{"compound": "MgNi2P", "space_group": "Pnma, #62", "system": "+1% [001] uniaxial strain, lateral dimensions fixed", "method": "DFT (PBEsol)", "calculated band-gap energy [eV]": 0.00}
{"compound": "FeMn2Pd3", "space_group": "Cmmm, #65", "method": "LAK", "net magnetization [μB per atom]": 2.01}